DFT results

Crystal & Case & Method & Mean distance to the closest neighbouring atom [angstrom] & Vertical distance between the top and bottom atoms [angstrom] & Lattice parameter along the a axis [angstrom] & Average nearest-neighbor distance at the 3-coordinate Se site [angstrom] \\
\hline
CrSe2 & sheet & DFT-PBE & 2.489 & 2.978 & 3.455 & 2.489 \\